compound; case; theory; remark; energy relative to the P31c phase [meV atom⁻¹]
β-trisilicon tetranitride; initial symmetry P63/m; r2SCAN; doubtful: it includes the strain energy of another functional's geometry; -3.17